DFT results

Aurivillius-phase SrBi2Ta2O9 [Cmc21], Gd on Sr's site; HSE06; distance from the Gd atom to its nearest neighbour, O (charge +1): 2.37 Å; displacement of the Gd atom from the lattice site (charge +1): 0.15 Å